Formula; Symmetry; Case; Method; Remark; Result
CaAl12Si4O27; No. 147; 300 K; r2SCAN; -; "frequency below which heat is carried in 100 nm grains (50%) 153 cm-1; frequency below which heat is carried in 100 nm grains (90%) 374 cm-1"
Mg3InGaO6; R3m; at 600 K; r2SCAN; -; "lattice thermal conductivity within one 100 nm grain (a) 9.2 W/(m K); lattice thermal conductivity within one 100 nm grain (b) 9.2 W/(m K); lattice thermal conductivity within one 100 nm grain (c) 2.6 W/(m K)"
perovskite samarium manganite; -; -; r2SCAN+U; -; "highest phonon frequency 658 cm-1; highest longitudinal phonon frequency at gamma 658 cm-1; mean phonon frequency 329 cm-1; Debye temperature of the mean phonon frequency 631 K; widest phonon gap 0 cm-1; zero point energy 61.2 meV/atom"
BaYAgSe3; Cmcm; -; r2SCAN and r2SCAN+rVV10; -; static dielectric constant 15.1
BaAgF4; No. 140; -; r2SCAN; without LO-TO splitting; highest zone-center phonon 436 cm-1
KBe2B3O7; C2/c; holes; r2SCAN with spin–orbit coupling; -; "Seebeck coefficient at 300 K (doping 1e+18 per cm³) 723 μV/K; Seebeck coefficient at 300 K (doping 1e+19 per cm³) 524 μV/K; Seebeck coefficient at 300 K (doping 1e+20 per cm³) 328 μV/K; Seebeck coefficient at 300 K (doping 1e+21 per cm³) 143 μV/K"
MnPtPaO6; No. 15; 600 K; r2SCAN; -; "lattice thermal conductivity 2.7 W/(m K); isotopically pure lattice thermal conductivity 2.7 W/(m K); lattice thermal conductivity in 100 nm grains 2.3 W/(m K); lattice thermal diffusivity 0.85 mm²/s; isochoric heat capacity 3.23 MJ/(m³ K); heat capacity weighted anharmonic linewidth percent of frequency 2.9"
PtIn2; No. 225; -; r2SCAN; without LO-TO splitting; highest zone-center phonon 137 cm-1
ordered W0.5Mo0.5Se2; No. 164; 300 K; r2SCAN+rVV10; -; "median speed (heat carriers along the worst direction) 1.5 km/s; median lifetime (heat carriers along the worst direction) 160 ps"
stannite Cu2CdSnS4; I-42m; -; r2SCAN; -; specific heat at 300 K 0.382 J/(g K)
MoFeGe; F-43m; -; r2SCAN; -; "mean phonon frequency (Mo) 208 cm-1; mean phonon frequency (Fe) 278 cm-1; mean phonon frequency (Ge) 207 cm-1"
Zr2S; No. 58; -; PBEsol; -; "plasma energy (a) 1.5 eV; plasma energy (b) 1.7 eV; plasma energy (c) 2.4 eV"